Computed values

clean NiSi(010) (Pnma setting, b the shortest axis), Si atom (in C3H9Si; bonded to 3 C, and to Si of the surface) of reacted SiMe3Cl (split into C3H9Si (on Si) and Cl (on Si)), coverage 0.89 per nm² / RPBE ΔSCF on r²SCAN+rVV10 geometries (remark: its lab check passed, but had no case like this; the thin slab distorts; the surface is metastable, as it has a lower form; other products may be lower) / Si 2p3/2 binding energy (referenced to the Fermi level, calibrated to one measured line): 99.47 eV / silicon 2p3/2 core-electron binding energy shift (ΔCEBE) from the same level in the substrate: -0.20 eV
clean Cu(111), Cl atom (bonded to As, and to Cu of the surface) of intact adsorbed AsCl3, coverage 1.14 per nm² / r²SCAN ΔSCF on r²SCAN+rVV10 geometries (remark: its lab check passed, but had no case like this; at best metastable, as a reacted form is lower) / Cl 2p3/2 binding energy (referenced to the Fermi level, calibrated to one measured line): 198.35 eV
β-N₄Si₃, interstitial silver atom (Agᵢ), charge +1 / DFT (r2SCAN) / mean QTAIM charge q(N) of 3 atoms 2.4 Å from the centre of the defect: -2.26 e / mean QTAIM charge q(Si) of 3 atoms 2.7 Å from the centre of the defect: 3.07 e / mean QTAIM charge q(N) of 6 atoms 2.8 Å from the centre of the defect: -2.30 e / mean QTAIM charge q(Si) of 3 atoms 3.1 Å from the centre of the defect: 3.08 e
CHCHCHCC on the Al-terminated (100) surface of RuAl precovered with 5.6 Cl/nm², 1.07 nm² cell / rev-vdW-DF2 (remark: the surface itself rearranges; the search may have missed a lower arrangement of the layer) / adsorbate net charge from Bader charge analysis: -2.99 e / work function change upon adsorption, ΔΦ: -0.31 eV / maximum harmonic vibrational wavenumber of the adsorbate: 3031 1/cm
Sr₄Ti₃O₁₀:Sn (Ruddlesden-Popper structure, 1 Sn in place of Ti per 2 f.u.), stress-free, space group C2/m, the ideal Ruddlesden-Popper cell's axes a ≤ b, single domain at 0 K and fixed strain / DFT (PBEsol) (remark: the same calculation in r2SCAN+rVV10 missed its lab check) / effective k value along b over ±1 MV/cm: 110 / field-induced polarization along b at 1 MV/cm: 9.67 μC cm⁻² / energy storage density at 1 MV/cm along b: 4.21 J/cm³
gas-phase reaction Ni(C2H4)(CO)3 → Ni(CO)3 + C2H4 / r²SCAN-D4//PBE0-D3(BJ) (remark: this method missed its lab check) / BDE at 298 K: 87.3 kJ/mol
adsorbed atomic Lu on Al/Lu-terminated Al₃Lu(111) (L1_2 structure), ideal cut / r²SCAN + transition-state theory with r²SCAN vibrations (remark: this method missed its lab check on pure metals' adatoms; this ideal face wouldn't be stable in equilibrium) / log₁₀(Dd / cm² s⁻¹) at 300 °C: -6.6 / log₁₀ δD (surface mass transport, cm³/s, 100 °C, stoichiometric): -36.3 / log₁₀ δD (surface mass transport, cm³/s, 300 °C, stoichiometric): -27.0 / log₁₀ δD (surface mass transport, cm³/s, 400 °C, stoichiometric): -24.4
single Al atom on freestanding pristine monolayer 1T-PtS₂ / RPBE on r²SCAN+rVV10 geometries (remark: not checked against measurements) / penetration barrier through the sheet from the most stable site: 2.68 eV